Simulation summary

Compound	Space group	Theory	E_f [eV per atom]	measured
TmZr3	Pm-3m	r2SCAN	0.12	-
LiAlO2	Pna21	r2SCAN	-2.96	LiAlO2 (phase not stated): formation enthalpy = -284.5 kcal/mol
Nb2MoGa	P4_2/mmc, no. 131	r2SCAN	-0.22	-
Bi2GaO5	C2/c	r2SCAN+rVV10	-1.36	-
Sc2Pt2BiSb	F-43m, no. 216	HSE06	-1.25	-
AgGaTe2	I-42d	r2SCAN	-0.34	formation enthalpy = -119.6 kJ/mol (298 K, EMF)
K2CdSiTe4	I-42m	r2SCANh	-0.79	-
NaAgCu2O4	P2/m	r2SCAN+U	-0.80	-
Hg9Al2Ge4F24	P-3, no. 147	r2SCAN+rVV10	-2.28	-
Li2Mg7H8Te4	I-4, no. 82	r2SCAN	-0.52	-
NbRhGe	Pnma, no. 62	r2SCAN+rVV10	-0.69	-
Cs4TlZr7Ti4Nb7O42	P1, no. 1	r2SCANh	-3.13	-